DFT results

[r²SCAN on r²SCAN+rVV10 geometries] bare NiSi(010), in the setting Pnma, whose b is the shortest axis, reacted TaCl5 (split into Cl3Ta (on Ni and Si) and 2 × Cl (on Si)), coverage 0.89 per nm² (remark: the thin slab distorts; the surface is metastable, as it has a lower form; other products may be lower): work function with the adsorbate = 4.87 eV
[r²SCAN on r²SCAN+rVV10 geometries] bare Rh(111) surface, adsorbed product of the step RuCp2 → Ru(C5H5)* + C5H5*, surface coverage 1.01 nm⁻² (remark: the product may have lower forms): work function with the adsorbate = 3.87 eV
[r²SCAN on r²SCAN+rVV10 geometries] bare Ir(111) surface, adsorbed product of the step TaCl5 → TaCl4* + Cl*, surface coverage 0.98 nm⁻² (remark: the product may have lower forms): work function with the adsorbate = 5.19 eV
[r²SCAN on r²SCAN+rVV10 geometries] bare Cu(111) surface, intact adsorbed SiH3(NiPr2), surface coverage 1.14 nm⁻² (remark: at best metastable, as a reacted form is lower): work function with the adsorbate = 3.72 eV
[r²SCAN on r²SCAN+rVV10 geometries] Mo(110)-(2×1) with 0.5 ML of O in threefold hollow sites, intact adsorbed acetone, surface coverage 0.89 nm⁻²: work function with the adsorbate = 3.69 eV
[r²SCAN on r²SCAN+rVV10 geometries] RuAl(110) (clean surface), reacted TiBr4 (split into Br3Ti (on Al and Ru) and Br (on Ru)), surface coverage 1.00 nm⁻² (remark: other products may be lower): work function with the adsorbate = 4.72 eV
[r²SCAN on r²SCAN+rVV10 geometries] Ru(0001), with a full layer of H in fcc hollows, reacted Ti(NMe2)4 (turned into C8H25N4Ti (with H from the slab, with no bond to the surface)), coverage 0.99 per nm² (remark: other products may be lower): work function with the adsorbate = 2.29 eV
[r²SCAN on r²SCAN+rVV10 geometries] bare NiAl(110), adsorbed atomic H, coverage 1.08 per nm²: work function with the adsorbate = 4.77 eV
[r²SCAN on r²SCAN+rVV10 geometries] bare C54-TiSi2(001), intact adsorbed EtSH, coverage 0.64 per nm² (remark: the thin slab distorts; the surface is metastable, as it has a lower form): work function with the adsorbate = 3.32 eV
[r²SCAN on r²SCAN+rVV10 geometries] bare TiN(100), intact adsorbed thiophene, coverage 0.86 per nm²: work function with the adsorbate = 3.22 eV
[r²SCAN on r²SCAN+rVV10 geometries] adsorbate-free (111) surface of CoSi₂ with Si/Co/Si as its top three atomic layers, intact adsorbed HCOOH, surface coverage 0.91 nm⁻² (remark: at best metastable, as a reacted form is lower): work function with the adsorbate = 4.37 eV
[r²SCAN on r²SCAN+rVV10 geometries] bare Co(0001) surface, intact adsorbed HfCl4, surface coverage 1.19 nm⁻²: work function with the adsorbate = 4.78 eV